Simulation summary

crystal, symmetry, system, theory, surface energy [J/m2]
MgAlNbWN4, P3m1, (11-20) surface, r2SCAN, 2.86
Pa₂Se₃(1 0 1) surface, Pnma, -, r2SCAN, 0.61